DFT results

Ca2Zn2Te (space group R-3m), no spin | r2SCAN | formation energy from the elements -0.86 eV atom⁻¹
Rb₂Zn₃S₄ (space group No. 72) | r²SCAN+rVV10 | formation energy from the elements -1.16 eV atom⁻¹
Cu₂HgSiTe₂Se₂ (space group No. 5) | HSE06+D3 | formation energy from the elements -0.26 eV atom⁻¹
Ca2Pd5Cu5 (space group Pmmm) | r2SCAN | formation energy from the elements -0.38 eV atom⁻¹
CaPdF₄ (space group No. 140) | PBE0 | formation energy from the elements -2.77 eV atom⁻¹
CsErCdTe₃ (space group No. 63) | r²SCAN+rVV10 | formation energy from the elements -1.29 eV atom⁻¹
Ba2Cu6As3 (space group C2/m) | r2SCAN | formation energy from the elements -0.27 eV atom⁻¹
Sc₃MoO₆ (space group No. 148) | HSE06 | formation energy from the elements -3.19 eV atom⁻¹
cadmium pyrophosphate (Cd₂P₂O₇) (space group No. 2) | r2SCAN | formation energy from the elements -2.13 eV atom⁻¹
CuAlSiO4 (space group I-4), no spin | r2SCAN | formation energy from the elements -2.46 eV atom⁻¹
SnTaNbO6 (space group Cm) | r2SCAN | formation energy from the elements -2.58 eV atom⁻¹
Mn2FeGe (space group F-43m) | r2SCAN | formation energy from the elements -0.05 eV atom⁻¹
diiron silicide (Fe₂Si) (space group No. 164) | r2SCAN | formation energy from the elements -0.21 eV atom⁻¹ [experiment: Fe2Si (phase not stated): formation enthalpy -77.9 kJ/mol, or -0.269 eV/atom]
Cu₂SnSe₂S (space group No. 9) | r²SCAN+rVV10 | formation energy from the elements -0.35 eV atom⁻¹
HfZr₂N₂ (space group No. 164) | r²SCAN+rVV10 | formation energy from the elements -1.61 eV atom⁻¹
YAg8Ga7O16 (space group P1) | r²SCANh | formation energy from the elements -1.46 eV atom⁻¹